monoclinic K2TiI4Cl2 (space group C2/m, no. 12)
functional: r²SCAN+rVV10
energy of formation: -1.53 eV per atom

tetragonal Fe2NiAl (space group P4/mmm, no. 123)
functional: DFT-r2SCAN
energy of formation: -0.26 eV per atom

alpha-mercuric chromate
functional: DFT-r2SCAN
energy of formation: -1.32 eV per atom

Cs2Li2GeCl6 (space group C2/m)
functional: r²SCAN+rVV10
energy of formation: -1.84 eV per atom

tetragonal RbTlTe2Se4 (space group I-42m, no. 121)
functional: r²SCAN+rVV10
energy of formation: -0.36 eV per atom

tetragonal Nb2VPd9 (space group P4/mmm, no. 123)
functional: DFT-r2SCAN
energy of formation: -0.35 eV per atom

tetragonal Ba2MgZn3Ge4 (space group P-4m2, no. 115)
functional: DFT-r2SCAN
energy of formation: -0.47 eV per atom

triclinic Ba4Ge2Te5Se3 (space group P1, no. 1)
functional: r²SCAN+rVV10
energy of formation: -1.39 eV per atom

orthorhombic CaLaIr2Zn (space group Imm2, no. 44)
functional: DFT-r2SCAN
energy of formation: -0.63 eV per atom

RbPuV2O8 (space group C2/m)
functional: r²SCAN+U
energy of formation: -2.56 eV per atom

tetragonal TlPaOS2 (space group P4/mmm, no. 123)
functional: DFT-r2SCAN
energy of formation: -2.01 eV per atom

tetragonal Cu2MnAlTe4 (space group I-42m, no. 121)
functional: r²SCAN+rVV10
energy of formation: -0.33 eV per atom